Computed values

| Formula | Case | Theory | Remark | Net spin moment (charge state 0) [μB] | Length of the O atom's shortest bond, to O (charge state 0) [Å] | Intrinsic atomic orbital (IAO) charge of the O atom (charge state 0) [e] |
|---|---|---|---|---|---|---|
| interstitial O atom in the vicinity of the a-HfO₂/a-In₃GaZn₂O₈ interface | a-In₃GaZn₂O₈, 0.5 Å from interface 2, neighbours 1 Hf + 1 O + 2 Zn at q = 0, 2 Hf + 1 Zn at q = -2 | HSE | one site in one model | 0.00 | 1.440 | -0.58 |